Simulation summary

According to HSE06 hybrid DFT, In4GaP2Sb3 in R3m (+2.4% biaxial strain in the (0001) plane, other dimensions held) has a calculated VBM–CBM gap of 0.00 eV.

According to r2SCAN meta-GGA, MgCdZn2O4 in Cmmm has a calculated VBM–CBM gap of 1.52 eV.

At the DSH level, Cs₂SeF₂Br₃Cl in Fmm2 shows a calculated VBM–CBM gap of 4.02 eV.

According to r²SCAN0, ZnHg₂Cd₂Se₅ in R3m (+2.4% biaxial strain in the (10-10) plane) (remark: doubtful: the step to a band edge, which was taken from another method's bands, may not hold here) has a calculated VBM–CBM gap of 1.25 eV.